Simulation summary

Formula	Functional	Calculated bandgap energy [eV]	measured
rock-salt zinc selenide	HSE06+D3(BJ)	0.00	ZnSe (phase not stated): band gap 2.7 eV (300 K, direct; zincblende and wurtzite not distinguished)